## GaAlN2 (space group R3m), (11-20) surface, 6.3 Å film
r²SCAN results
avg. NN distance r_NN: 1.838 Å
extent of the slab's atomic coordinates along the surface normal: 4.813 Å
minimum distance between any two atoms: 1.786 Å

## VZn3 (space group Pm-3m), (111) surface, 8.7 Å film
GGA-PBEsol results
avg. NN distance r_NN: 2.545 Å
extent of the slab's atomic coordinates along the surface normal: 6.810 Å
minimum distance between any two atoms: 2.514 Å

## InN (space group F-43m), (110) surface, 3.5 Å film
GGA-PBEsol results
avg. NN distance r_NN: 2.049 Å
extent of the slab's atomic coordinates along the surface normal: 1.823 Å
minimum distance between any two atoms: 2.049 Å

## InSn(110) surface (space group P4/mmm), 9.4 Å thick
GGA-PBE results
avg. NN distance r_NN: 3.166 Å
extent of the slab's atomic coordinates along the surface normal: 6.923 Å
minimum distance between any two atoms: 3.114 Å

## CoCu₂, (001) film, ca. 11 Å thick, outermost copper exchanged for nickel
GGA-PBEsol results
avg. NN distance r_NN: 2.402 Å
vertical distance between the top and bottom atoms: 8.822 Å
first-neighbor distance from a substitutional site to the film's host atoms: 2.379 Å

## indium antimonide, (110) film, ca. 12 Å thick, outermost antimony exchanged for bismuth
GGA-PBEsol results
avg. NN distance r_NN: 2.823 Å
vertical distance between the top and bottom atoms: 9.988 Å
first-neighbor distance from a substitutional site to the film's host atoms: 2.865 Å

## TaVP₂(100) surface (space group Imm2), 4.8 Å thick
GGA-PBEsol results
avg. NN distance r_NN: 2.359 Å
extent of the slab's atomic coordinates along the surface normal: 3.235 Å
minimum distance between any two atoms: 2.230 Å

## Ga2TeSe (space group P-3m1), sheet, 2 layers
PBE+D3(BJ) results
avg. NN distance r_NN: 2.518 Å
vertical distance between the top and bottom atoms: 13.08 Å
average layer spacing d_avg: 8.162 Å

## ordered PtGe₀.₅Si₀.₅(100) surface (space group Pmma), 9.9 Å thick
GGA-PBE results
avg. NN distance r_NN: 2.468 Å
extent of the slab's atomic coordinates along the surface normal: 7.754 Å
minimum distance between any two atoms: 2.422 Å

## FeMnSSe (space group R3m), (11-20) surface, 7.0 Å film
GGA-PBEsol results
remark: doubtful
avg. NN distance r_NN: 2.270 Å
extent of the slab's atomic coordinates along the surface normal: 6.000 Å
minimum distance between any two atoms: 2.149 Å

## ordered Ba₀.₅Sr₀.₅O₂(100) surface (space group Pmn2₁), 7.6 Å thick
GGA-PBEsol results
avg. NN distance r_NN: 1.848 Å
extent of the slab's atomic coordinates along the surface normal: 5.114 Å
minimum distance between any two atoms: 1.484 Å

## HfSiC₂(11-20) surface (space group P3m1), 5.0 Å thick
GGA-PBE results
avg. NN distance r_NN: 1.954 Å
extent of the slab's atomic coordinates along the surface normal: 3.648 Å
minimum distance between any two atoms: 1.803 Å

## CoAgCu(11-20) surface (space group P3m1), 5.3 Å thick
GGA-PBEsol results
remark: not the ground state
avg. NN distance r_NN: 2.410 Å
extent of the slab's atomic coordinates along the surface normal: 4.311 Å
minimum distance between any two atoms: 2.232 Å

## W₂Ni(110) surface (space group I4/mmm), 9.0 Å thick
GGA-PBEsol results
avg. NN distance r_NN: 2.577 Å
extent of the slab's atomic coordinates along the surface normal: 6.710 Å
minimum distance between any two atoms: 2.559 Å

## MgSnO₂(010) surface (space group P2₁/m), 3.6 Å thick
GGA-PBEsol results
avg. NN distance r_NN: 2.003 Å
extent of the slab's atomic coordinates along the surface normal: 1.825 Å
minimum distance between any two atoms: 1.961 Å

## SnSi₂N₄(010) surface (space group P2₁/m), 7.6 Å thick
r²SCAN results
avg. NN distance r_NN: 1.734 Å
extent of the slab's atomic coordinates along the surface normal: 6.618 Å
minimum distance between any two atoms: 1.605 Å